DFT-r2SCAN gives an In atom (neighbours O at 2.12, 2.12, 2.13, 2.14 and 2.22 Å; nearest metal Zn at 3.12 Å; 5.06 Å from the defect) at an O vacancy holding one H (charge 0; as H on metal; the missing O was bonded to 2 In, 1 Ga and 1 Zn; nearest metals In at 1.9 Å, In at 2.1 Å, Zn at 2.2 Å, Ga at 3.3 Å and Ga at 3.4 Å) in a-InGaZnO₄ (remark: not checked against measurements; a learned potential made the glass; it may ionize in a larger cell; this method's Ga and In couplings were 30 to 70% too small in two measured radicals; the isotropic part lacks core polarization; this form is never the stable one in HSE06) an isotropic hyperfine constant A_iso of ¹¹⁵In of 118 MHz, a ¹¹⁵In hyperfine interaction along the principal axis of weakest coupling of 117 MHz, a principal value of A(¹¹⁵In) with the second-largest magnitude of 117 MHz and a principal value of A(¹¹⁵In) with the largest magnitude of 118 MHz.

HSE06 on r2SCAN geometries predicts that an In atom (neighbours O at 2.01, 2.06, 2.20, 2.22 and 2.36 Å; nearest metal In at 3.08 Å; 2.27 Å from the defect) at an O vacancy (charge +1; the missing O was bonded to 1 In, 1 Ga and 2 Zn; nearest metals Ga at 1.8 Å, In at 2.3 Å, Zn at 2.3 Å, Zn at 2.5 Å and Zn at 3.4 Å) in amorphous In-Ga-Zn oxide (In:Ga:Zn = 4:1:1) (remark: not checked against measurements; a learned potential made the glass; it may ionize in a larger cell; this method's Ga and In couplings were 30 to 70% too small in two measured radicals; the isotropic part lacks core polarization; this form is never the stable one in HSE06) has an isotropic hyperfine constant A_iso of ¹¹⁵In of 230 MHz, a ¹¹⁵In hyperfine interaction along the principal axis of weakest coupling of 207 MHz, a principal value of A(¹¹⁵In) with the second-largest magnitude of 210 MHz and a principal value of A(¹¹⁵In) with the largest magnitude of 274 MHz.

LAK on r2SCAN geometries gives an In atom (neighbours O at 2.05, 2.06, 2.07, 2.12 and 2.48 Å; nearest metal Ga at 3.09 Å; 2.77 Å from the defect) at interstitial H (charge 0; as H on metal; nearest metals Zn at 1.7 Å, In at 2.1 Å, Zn at 2.6 Å, In at 2.8 Å and In at 3.0 Å) in amorphous oxide with a metal composition of In:Ga:Zn = 2:1:1 (remark: a learned potential made the glass; the structure isn't a minimum in HSE06; the isotropic part lacks core polarization; this form is never the stable one in HSE06) an isotropic hyperfine constant A_iso of ¹¹⁵In of -47.0 MHz, a ¹¹⁵In hyperfine interaction along the principal axis of weakest coupling of -46.2 MHz, a principal value of A(¹¹⁵In) with the second-largest magnitude of -46.5 MHz and a principal value of A(¹¹⁵In) with the largest magnitude of -48.4 MHz.

HSE06 on r2SCAN geometries gives an In atom (neighbours O at 2.03, 2.06, 2.13 and 2.14 Å; nearest metal Zn at 3.12 Å; 2.73 Å from the defect) at an O vacancy (charge +1; the missing O was bonded to 3 In and 1 Zn; nearest metals Zn at 1.9 Å, In at 2.1 Å, In at 2.4 Å, In at 2.7 Å and Zn at 3.6 Å) in amorphous oxide with a metal composition of In:Ga:Zn = 1:1:2 (remark: not checked against measurements; a learned potential made the glass; it may ionize in a larger cell; this method's Ga and In couplings were 30 to 70% too small in two measured radicals; the isotropic part lacks core polarization; this form is never the stable one in HSE06) an isotropic hyperfine constant A_iso of ¹¹⁵In of 112 MHz, a ¹¹⁵In hyperfine interaction along the principal axis of weakest coupling of 110 MHz, a principal value of A(¹¹⁵In) with the second-largest magnitude of 111 MHz and a principal value of A(¹¹⁵In) with the largest magnitude of 114 MHz.

LAK on r2SCAN geometries gives an In atom (neighbours O at 2.04, 2.06, 2.13, 2.18 and 2.27 Å; nearest metal Ga at 3.01 Å; 5.11 Å from the defect) at an O vacancy (charge +1; the missing O was bonded to 2 In and 1 Ga; nearest metals In at 2.0 Å, Ga at 3.1 Å, In at 3.1 Å, Ga at 3.2 Å and Ga at 3.2 Å) in amorphous In-Ga oxide (In:Ga = 1:1) (remark: not checked against measurements; a learned potential made the glass; the isotropic part lacks core polarization; this form is never the stable one in HSE06) an isotropic hyperfine constant A_iso of ¹¹⁵In of 114 MHz, a ¹¹⁵In hyperfine interaction along the principal axis of weakest coupling of 110 MHz, a principal value of A(¹¹⁵In) with the second-largest magnitude of 111 MHz and a principal value of A(¹¹⁵In) with the largest magnitude of 120 MHz.

DFT-r2SCAN predicts that an In atom (neighbours O at 2.10, 2.11, 2.17, 2.18, 2.23 and 2.64 Å; nearest metal In at 3.24 Å; 3.74 Å from the defect) at an O vacancy holding one H (charge 0; as H on metal; the missing O was bonded to 1 In and 2 Ga; nearest metals Ga at 1.8 Å, Ga at 2.0 Å, In at 2.1 Å, Ga at 3.6 Å and Ga at 3.6 Å) in amorphous In-Ga mixed oxide with a molar In-to-Ga ratio of 1:5 (remark: not checked against measurements; a learned potential made the glass; it may ionize in a larger cell; this method's Ga and In couplings were 30 to 70% too small in two measured radicals; the isotropic part lacks core polarization; this form is never the stable one in HSE06) has an isotropic hyperfine constant A_iso of ¹¹⁵In of 139 MHz, a ¹¹⁵In hyperfine interaction along the principal axis of weakest coupling of 137 MHz, a principal value of A(¹¹⁵In) with the second-largest magnitude of 137 MHz and a principal value of A(¹¹⁵In) with the largest magnitude of 143 MHz.

LAK on r2SCAN geometries predicts that an In atom (neighbours O at 2.10, 2.16, 2.16 and 2.24 Å; nearest metal Zn at 3.01 Å; 2.1 Å from the defect) with the most spin in its sphere at an O vacancy (charge +1; the missing O was bonded to 3 In and 1 Zn; nearest metals Zn at 1.7 Å, In at 2.1 Å, In at 2.4 Å, In at 2.7 Å and In at 3.4 Å) in amorphous oxide with a metal composition of In:Ga:Zn = 3:1:2 (remark: not checked against measurements; a learned potential made the glass; it may ionize in a larger cell; the isotropic part lacks core polarization; this form is never the stable one in HSE06) has an isotropic hyperfine constant A_iso of ¹¹⁵In of 3318 MHz, a ¹¹⁵In hyperfine interaction along the principal axis of weakest coupling of 3239 MHz, a principal value of A(¹¹⁵In) with the second-largest magnitude of 3248 MHz and a principal value of A(¹¹⁵In) with the largest magnitude of 3466 MHz.